DFT results

4H-silicon carbide, boron-for-silicon substitution adjacent to a beryllium-for-silicon substitution, 4H phase, q = -1, Si lattice site with 4 Si–C distances of 1.89–1.90 Å
functional: r2SCAN
remark: such values missed their lab check
initial-state shift in C 1s core-electron binding energy (ΔCEBE) from its perfect-crystal value, for a single atom 1.4 Å from the defect center: 1.09 eV
initial-state ΔEB(C 1s), defective minus perfect crystal, for a single atom 2.3 Å from the defect centre (lower signed value of 2 site types there): -1.05 eV
initial-state C 1s core-level shift (CLS, binding-energy scale) from pristine bulk for one atom in the shell 2.3 Å from the defect center, higher in value of the shell's 2 site classes: -0.99 eV
initial-state chemical shift of the C 1s binding energy with respect to the defect-free host, averaged over 2 atoms located 2.4 Å from the center of the defect: -0.42 eV
initial-state shift in Si 2p core-electron binding energy (ΔCEBE) from its perfect-crystal value, for a single atom 2.5 Å from the defect center: -0.61 eV
initial-state shift in Si 2p core-electron binding energy (ΔCEBE) from its perfect-crystal value, for a single atom 2.6 Å from the defect center: -0.54 eV